Computed values

Q: What does PBEsol give for InSe: monolayer InSe with 2 O and 1 H added, and 1 In and 1 Se removed, structure df2f15?
A: The energy from the start is -0.49 eV.

Task: estimate the PBEsol result for SiC: 4H-SiC with 2 C, 1 F and 1 N added, in charge state +1, structure ced241.
Answer: energy from the start 1.08 eV